Calculated properties

compound, symmetry, theory, remark, result
TiMo3Al2C2, "P3m1, trigonal", GGA-PBE, "doubtful: the k-mesh, or the interpolation on it, may be too coarse", D(E) averaged from about 0.2 eV below to about 0.2 eV above EF 0.373 states/eV per atom
Co2Ru2GeSi3, "Pm, monoclinic", LAK, -, D(E) averaged from about 0.2 eV below to about 0.2 eV above EF 0.406 states/eV per atom; DOS spin polarization near EF -56.27 %; maximum atom-resolved spin moment 1.080 Bohr magnetons